Computed values

gaseous ZrCp(OH)3 (name: (cyclopentadienyl)trihydroxozirconium) was studied in G0W0@ωB97X-D3(BJ)//ωB97X-D3(BJ) (remark: not checked against measurements), where its EB of occupied level 1 (numbered from the HOMO, degenerate levels grouped) equals 9.1 eV, its EB of occupied level 2 (numbered from the HOMO, degenerate levels grouped) equals 10.7 eV, its EB of occupied level 3 (numbered from the HOMO, degenerate levels grouped) equals 10.9 eV, its EB of occupied level 4 (numbered from the HOMO, degenerate levels grouped) equals 11.8 eV, its EB of occupied level 5 (numbered from the HOMO, degenerate levels grouped) equals 11.9 eV and its EB of occupied level 6 (numbered from the HOMO, degenerate levels grouped) equals 13.4 eV.

Within HSE06 on r2SCAN geometries, Ir_i in Si-rich a-SiN:H with 13 at.% H (in the 0 charge state, mean over the most stable site of each cell) (remark: not checked against measurements; the glass is a bond-switching model; an electronic state is unsure) is found to have a solution energy relative to an isolated Ir atom of -6.35 eV.

An N atom (bonded to N and O) of intact adsorbed N2O on clean anatase-TiO₂(101) slab (adsorption density 0.86 nm⁻²) was studied in HSE06 ΔSCF on r2SCAN+rVV10 geometries (remark: not checked against measurements; less sure, as electrons probably drifted into a level that the hole pulls down), where its core-level N 1s binding-energy shift (relative to N bonded to N and O in gaseous N2O) equals -1.08 eV.

polar orthorhombic (Pca21) Hf0.5Zr0.5O2 with Y on 3.12% of the cation sites and H on 1.56% of the anion sites (stress-free, one quasi-random Zr16Hf15YO63H cell) was studied in HSE06 on r2SCAN+rVV10 geometries (remark: not checked against measurements), where its calculated band-gap energy (counting any defect levels) equals 5.7 eV.

a gallium vacancy near the interface of SiO₂ with the (1-100) surface of GaN (interface 1, 6.3 Å into GaN, 4×N coordination) was studied in TASK (remark: one site in one model; one charge is only metastable; the defect moves or rebonds away from this site; the same calculation in HSE06 missed its lab check), where its defect transition level (+4/+3) above EV of GaN equals -0.86 eV.

Within HISS, N_O defect near the interface between amorphous Al₂O₃ and the amorphous InGaZnO₄ beneath it (6.5 Å into the a-InGaZnO₄ from interface 1) (remark: one site in one model; includes a wider rearrangement of the stack; a lower state of another sort isn't counted; an unsure charge correction; its depth differs with its charge; the same calculation in HSE06 missed its lab check) is found to have a (+7/+5) charge transition level above the VBM of amorphous InGaZnO₄ of 1.72 eV and a (+5/+3) charge transition level above the VBM of amorphous InGaZnO₄ of 2.29 eV.

the transition state of the gas-phase protolysis Al(CH3CH(CH3)O)(CH3)2 + CH3C(O)OH → Al(CH3CH(CH3)O)(CH3C(O)O)(CH3) + CH4 (on the singlet surface) was studied in ωB97X-D3(BJ), where its imag. freq. (abs. value) equals 1003 1/cm and its sum of Hirshfeld charges on the atoms of the first reactant equals -0.06 e.

An In atom (bonded to 6 O; 3.35 Å from the defect) at an O vacancy with one H 4.1 Å away (charge +1; as H on metal; the missing O was bonded to 4 In; the metals nearest to the vacant site are In at 2.2 Å, In at 2.3 Å, In at 2.5 Å, In at 2.7 Å and Zn at 2.9 Å) in non-crystalline In-Zn oxide of metal composition In:Zn = 5:1 was studied in LAK on r2SCAN geometries (remark: such values missed their lab check, which had only other elements; a learned potential made the glass), where its ¹¹⁵In quadrupole coupling C_Q (eQV_zz/h) equals 173 MHz.